intermediate complex in the gas-phase oxidative addition reaction of RhCl3 with H2 yielding RhH2Cl3, total spin 0, having both the existing and the new bonds | ωB97M-V//ωB97X-D3(BJ) (remark: not checked against measurements; a ground state's spin is unsure) | enthalpy relative to the separated reactants at 298 K: -27.3 kJ mol⁻¹
gaseous ZnEt2(NCMe)⁺, doublet, cation of: (acetonitrile)diethylzinc | ωB97X-D3(BJ) | energy of zero-point vibrations: 4.764 eV
P substituted for W at the (211) twin boundary of C11b-type WSi2, one impurity atom per 0.85 nm² | GGA-PBEsol (remark: not checked against measurements; the solute relaxes over 1 Å off that site) | E_seg,min (from a substitutional site in bulk WSi2, negative if bound): -2.27 eV
Al on In's site with added H near the interface of amorphous HfO2 on amorphous In2O3, 6.7 Å into the amorphous In2O3 from interface 1 | r²SCAN (remark: one site in one model; not checked against measurements) | passivation reaction energy referenced to H2 molecules, with the Fermi level at mid-gap of amorphous In2O3 (negative = exothermic): -1.87 eV
hydroxylated monoclinic HfO2(-111), with 2.3 terminal OH and 2.3 bridging OH per nm², band of the torsion of OH bonded to Hf (the lower in wavenumber of 2 such; one mode per cell) at the reacting site after the step O-H* + HfI4 → O-HfI3* + HI, 1.3 nm² cell | GGA-PBEsol (remark: not checked against measurements; the product may have lower forms; less sure, as it couples to atoms that were held; rough, from few k-points) | infrared band strength per cell, summed over the two in-plane axes: 180 km/mol
diamond-cubic germanium (#227), Va_Ge-Va_Ge, at the measured lattice, charge -1, spin 1/2, about Cs symmetry, nucleus: Ge with 4 Ge at 2.45 to 2.50 Å, 2.5 Å from the atom with the most spin, mean of 2 alike, the higher in isotropic coupling's size of 2 such | PBEsol on HSE06 geometries (remark: this charge is never the stable one; another electronic state than HSE06's; may be spin-contaminated; the isotropic part lacks core polarization) | isotropic ⁷³Ge hyperfine constant: -11.2 MHz | ⁷³Ge axial hyperfine parameter b (defined by A∥ = a + 2b): -1.99 MHz
surface reaction AlH(CH3)2F(ads) + RuF4(ads) → Al(CH3)2F(ads) + RuHF4(ads) on Al-terminated RuAl(100) | optB88-vdW//rev-vdW-DF2 (remark: this method puts whole depositions too far uphill) | reaction energy E_rxn, non-interacting separate adsorbates: 0.55 eV
non-crystalline In–Ga–Zn oxide with [In]:[Ga]:[Zn] = 5:1:6, O atom (bonded to 1 Ga and 2 Zn; 3.42 Å from the defect) at an O vacancy (charge +2; the missing O was bonded to 3 In and 1 Zn; nearest metals In at 2.4 Å, In at 2.5 Å, Zn at 2.7 Å, In at 2.9 Å and Zn at 3.1 Å) | r²SCAN (remark: not checked against measurements; a learned potential made the glass; without the cell's charged background, about 0.2 eV higher per unit of positive charge; with the core hole its sign may differ) | initial-state oxygen 1s core-electron binding energy minus its mean value in the film without defects: 0.60 eV | initial-state chemical shift of the O 1s XPS binding energy from the same atom's defect-free value: 0.29 eV
zirconium mononitride (ZrN) (#225), free-standing wire, 0.61 nm across and running along [110],, 8 atoms/cell, cell formula Zr4N4 | r²SCAN (remark: magnetic here, unlike the bulk, perhaps spuriously) | highest atom-resolved magnetic moment: 0.41 μ_B | lowest site magnetic moment (largest moment taken as positive): -0.41 μ_B | sum of local magnetic moments per 8-atom cell: 0.00 μ_B
4H-SiC (P63mc), interstitial C, net spin 2 μB at charge 0 and 1 μB at charge -1, in a metastable form at charge 0 | HISS | configuration coordinate displacement ΔQ for the 0/-1 transition: 2.37 amu^½ Å | maximum atomic displacement between charge states 0 and -1: 0.37 Å
zirconium trialuminide (ZrAl3) (#139), (101) slab, outer planes as cut: Al/Al/Al/Zr at depths of 0.0/0.5/1.0/1.5 Å, axes: 4.0 × 4.0 × 17.3 Å | RPBE//rev-vdW-DF2 (remark: not checked against measurements) | WF: 4.48 eV; vs lab value: ZrAl3 (phase not stated): work function = 3.31 eV (1400 K, approximate)
CaF⁻ + F dissociation channel of electron attachment to an isolated CaF2 molecule | ωB97M-V//ωB97X-D3(BJ) (remark: not checked against measurements) | thermochemical threshold at 0 K: 5.05 eV
two-atom system of uncharged Se and Br in free space, lowest electronic state found, relative to the separated-atom limit | scalar-relativistic ωB97M-V (remark: not checked against measurements) | interaction potential at an internuclear distance of 2.2 Å: -2.333 eV
two-atom system of uncharged He and Hg in free space, lowest-lying electronic state obtained | scalar-relativistic r2SCAN | highest occupied molecular orbital (HOMO) energy at r = 1.4 Å: -5.08 eV | highest occupied molecular orbital (HOMO) energy at r = 1.5 Å: -5.40 eV | highest occupied molecular orbital (HOMO) energy at r = 1.6 Å: -5.68 eV | highest occupied molecular orbital (HOMO) energy at r = 1.8 Å: -6.13 eV | highest occupied molecular orbital (HOMO) energy at r = 2 Å: -6.43 eV | highest occupied molecular orbital (HOMO) energy at r = 2.2 Å: -6.64 eV
I* on Ni(111) | rev-vdW-DF2 (remark: this method missed its lab check) | adsorption energy E_ads (negative = bound): -3.19 eV | formation energy relative to HI(g) and H2(g): -2.06 eV
reaction cyclo[CH2CH2CH2CH2CH2CH2]* → cyclo[CH2CH2CH2CH2CH2CH]* + H* on Si-terminated hexagonal MoSi2(10-11) | rev-vdW-DF2 (remark: this method missed its lab check) | energy barrier for the surface reaction from the adsorbed initial state: 1.52 eV | transition-state energy relative to the gas-phase reactant: 1.05 eV